r²SCAN gives a sheet of BN (+0.8% biaxial strain in its plane) a lowest optical phonon frequency at Γ (imaginary shown as negative) of 831.0 1/cm.
PBEsol+D3(BJ)-ATM gives anhydrous lithium hydroxide (LiOH) (space group P4/nmm, tetragonal) (uniaxial strain ∥ [110]: -2.4%) a lowest optical phonon frequency at Γ (imaginary shown as negative) of 242.4 1/cm, an average ε_∞ of 2.429 and a polarization-averaged long-wavelength refractive index of 1.558. In experiments on unstrained LiOH (P4/nmm), the refractive index is 1.464.
MACE-MPA-0+D3(BJ) (machine-learned potential) gives MgZn4S5 (space group R3m) a lowest optical phonon frequency at Γ (imaginary shown as negative) of 40.84 1/cm.
PET-OMAD-S (machine-learned potential) gives a sheet of W2Se3S (+1% biaxial strain in its plane) a lowest optical phonon frequency at Γ (imaginary shown as negative) of 98.74 1/cm.
MACE-MPA-0 (machine-learned potential) predicts that Ca₄KAsO₃ (space group P-6m2, hexagonal) has a lowest optical phonon frequency at Γ (imaginary shown as negative) of -47.55 1/cm.
MACE-MPA-0 (machine-learned potential) gives ordered Mg₀.₅Zn₀.₅Se (space group P3m1, trigonal) (uniaxial strain ∥ [1-100]: -1%) a lowest optical phonon frequency at Γ (imaginary shown as negative) of 51.05 1/cm.
LDA gives ordered Mg₀.₅Zn₀.₅O (space group P3m1, trigonal) ((0001) plane strained biaxially by +3%) a lowest optical phonon frequency at Γ (imaginary shown as negative) of 150.2 1/cm, an average ε_∞ of 3.844 and a polarization-averaged long-wavelength refractive index of 1.960.
PET-OMat-S (machine-learned potential) predicts that Pd₂BaSb₂ (space group P4/mmm, tetragonal) has a lowest optical phonon frequency at Γ (imaginary shown as negative) of 46.46 1/cm.
Stillinger-Weber (force field) gives Cd2SeTe (space group R3m) (-1.5% biaxial strain in the (0001) plane) a lowest optical phonon frequency at Γ (imaginary shown as negative) of 62.75 1/cm.
PBE+D4 predicts that Li₂AgSb (space group Fm-3m, cubic) has a lowest optical phonon frequency at Γ (imaginary shown as negative) of 71.42 1/cm.
PET-MAD-S 1.6 (machine-learned potential) predicts that Rb₂FCl (space group P4/mmm, tetragonal) has a lowest optical phonon frequency at Γ (imaginary shown as negative) of -53.83 1/cm.
LDA predicts that a 2D form of moly disulfide (MoS₂) (biaxial in-plane strain ε = +1.2%) has a lowest optical phonon frequency at Γ (imaginary shown as negative) of 286.7 1/cm.
PBE gives ditantalum pentoxide (Ta₂O₅) (space group Cmmm, orthorhombic) (uniaxial strain ∥ [001]: -0.8%) a lowest optical phonon frequency at Γ (imaginary shown as negative) of -44.54 1/cm and an average ε_∞ of 5.407. In experiments on unstrained Ta2O5 (phase not stated), the electronic permittivity is 4.84 (from refractive index squared).
PET-MAD-S 1.6+D3(BJ) (machine-learned potential) predicts that HfTiI8 (space group P2) has a lowest optical phonon frequency at Γ (imaginary shown as negative) of 28.51 1/cm.
PBE predicts that Au3NbSe3S (space group R3m) has a lowest optical phonon frequency at Γ (imaginary shown as negative) of 29.65 1/cm.
MACE-MPA-0 (machine-learned potential) gives Ge₃P₄ (space group P31c, trigonal) a lowest optical phonon frequency at Γ (imaginary shown as negative) of 45.66 1/cm.
PET-MAD-S 1.6 (machine-learned potential) predicts that ordered PbS₀.₅Se₀.₅ (space group P2/m, monoclinic) has a lowest optical phonon frequency at Γ (imaginary shown as negative) of 19.18 1/cm.
PBEsol predicts that WMo (space group Cmmm) (+0.8% biaxial strain in the (100) plane) has a lowest optical phonon frequency at Γ (imaginary shown as negative) of 143.4 1/cm.
PBE gives CdZnSeS (space group Pmm2) (-2% biaxial strain in the (001) plane) a lowest optical phonon frequency at Γ (imaginary shown as negative) of 58.88 1/cm.
LDA gives MoSeTe (space group P6₃mc, hexagonal) a lowest optical phonon frequency at Γ (imaginary shown as negative) of 30.45 1/cm.
PBEsol gives SnHfSr₂O₆ (space group I4/m, tetragonal) a lowest optical phonon frequency at Γ (imaginary shown as negative) of -72.18 1/cm, an average ε_∞ of 4.264, a polarization-averaged long-wavelength refractive index of 2.065 and a birefringence (n_e − n_o) of 0.031.
PBE predicts that K₃Cl₂Br (space group P-3m1, trigonal) ((0001) plane strained biaxially by +1%) has a lowest optical phonon frequency at Γ (imaginary shown as negative) of 80.57 1/cm.
vdW-DF gives fluorite-type cobalt disilicide (space group Fm-3m, cubic) ((001) plane strained biaxially by -2%) a lowest optical phonon frequency at Γ (imaginary shown as negative) of 282.3 1/cm.
BLYP predicts that MoP (space group P-6m2) has a lowest optical phonon frequency at Γ (imaginary shown as negative) of 349.7 1/cm.